r2SCAN run on Ba5Ti2N6 (space group P-1) finished: vibrational free energy (50 K) = 49 meV/atom, vibrational free energy (100 K) = 45 meV/atom, vibrational free energy (200 K) = 28 meV/atom, vibrational free energy (298 K) = 3 meV/atom, vibrational free energy (600 K) = -115 meV/atom, vibrational free energy (1000 K) = -328 meV/atom